Simulation summary

Within harmonic transition-state theory on RPBE//rev-vdW-DF2, the reaction Rh(cod)(Cp)* + O* → Rh(cyclo[CH2CH2CHCHCH2CHCHCH])(Cp)* + OH* on Rh(111) (cod: 1,5-cyclooctadiene) (remark: a bond is so stretched that an adsorbate may be little more than its pieces; DFT didn't follow the whole path) is found to have a log10 of the reverse rate coefficient in s⁻¹ per surface site at 300 °C, for unit coverages of the reacting species of -1.2.

A nickel-for-aluminum substitution in Al3Zr (space group I4/mmm) (Wyckoff position 4c (Al), D0_23 phase) was studied in RPBE + defect scattering theory (remark: not checked against measurements; may not be converged with the cell's size), where its isotropic average of the dilute-limit defect resistivity per at.% equals 13.4 μΩ cm per at.%.

Within r²SCAN+rVV10//rev-vdW-DF2, the reaction TaCp(CO)2* → TaCp(CO)* + CO* on Si-terminated TaSi2(10-12) (remark: this method puts whole depositions too far uphill; the surface itself rearranges) is found to have an energy of reaction with all species adsorbed separately of -0.62 eV.

Within LAK on r²SCAN geometries, an O atom (bonded to 1 In, 1 Ga and 1 Zn; 2.65 Å from the defect) at interstitial H (charge -1; as H on metal; nearest metals Ga at 1.8 Å, In at 2.0 Å, Zn at 2.3 Å, Ga at 2.9 Å and In at 3.2 Å) in amorphous InGaZnO4 (remark: such values missed their lab check; a learned potential made the glass; usually not the lowest form at this charge; includes a lasting rearrangement of the glass) is found to have an electric quadrupole coupling constant C_Q of the O-17 nucleus of 5.10 MHz.